Computed values

compound & space group & case & theory & result & measured \\
\hline
B2PAs & I-42d & uniaxial strain ε = -3% along [110] & GFN1-xTB (tight binding) & average volume per atom 12.2 Å³/atom & - \\
SnSi2 & C2/m & - & DFT-HSE06 & theoretical minimum vertical band gap 1.151 eV & - \\
SnAl2Se & I-42d & - & TM & average volume per atom 26.3 Å³/atom & - \\
Pt2B & Pnnm & - & DFT-r2SCAN & average volume per atom 13.1 Å³/atom & - \\
PtLaGe & I41md & - & DFT-PBEsol & DOS near EF (about ±0.2 eV) 0.633 states/eV per atom; intraband plasma frequency ωp (isotropic average) 2.918 eV; Drude ħω_p (ab-plane component) 3.098 eV; intraband plasma frequency ωp (E ∥ c) 2.519 eV; ρ0λ averaged over transport directions 22.48 10⁻¹⁶ Ω m²; (ρλ)_ab 20.07 10⁻¹⁶ Ω m² & - \\
TaGe2 & P6222 & - & DFT-r2SCAN & lattice constant a 4.967 Å; unit-cell parameter c 6.751 Å; D_calc 11.27 g cm⁻³; mean nearest-neighbour distance 2.662 Å; minimum distance from Ta to its nearest neighbors 2.675 Å; longest center-to-vertex distance in the Ta coordination polyhedron 2.893 Å & a = 4.95, c = 6.74 Å (hexagonal), density = 11.392 g/cm³ (CrSi2 type, X-ray density) \\
Zn3Mg2Se4Te & Imm2 & - & DFT-r2SCAN & lattice constant a 4.139 Å; unit-cell edge length b 4.158 Å; unit-cell parameter c 29.44 Å; D_calc 4.511 g cm⁻³; mean nearest-neighbour distance 2.519 Å & - \\
CaGe & Cmcm & in the CaSn lattice & DFT (LDA) & lowest optical phonon frequency at Γ (imaginary shown as negative) 78.49 cm-1 & - \\
Al5CoY & P4/mmm & - & r2SCAN-L & average volume per atom 16.9 Å³/atom & - \\
Zn3Mg2S4Se & Imm2 & - & WC & electron effective mass 0.18 m0 & - \\
SnMg4S3Se2 & Imm2 & - & HISS & theoretical minimum vertical band gap 1.961 eV; hole effective mass (harmonic mean over directions) 0.264 m0 & - \\
Bi2Cu4Ca & R-3m & - & DFT (LDA) & lowest optical phonon frequency at Γ (imaginary shown as negative) 24.58 cm-1 & - \\
Ge2MnSe4 & R-3m & 1 GPa & PBEsol+DMFT & long-time d-shell moment in the paramagnet (maximum over sites) 3.855 μB; maximum instantaneous local moment of a d shell 3.988 μB & - \\
Ga2Al & C2/m & - & DFT-PBEsol & DOS near EF (about ±0.2 eV) 0.375 states/eV per atom; Fermi-surface average of vF 12.32 10⁵ m/s; intraband plasma frequency ωp (isotropic average) 10.71 eV; ρ0λ averaged over transport directions 6.332 10⁻¹⁶ Ω m² & - \\
ZrCoSi & P4/nmm & - & HSE12s & theoretical bandgap energy 0.00 eV & - \\
Ga3SiCN3 & Pm & - & DD-r2SCANH & theoretical bandgap energy 4.34 eV & - \\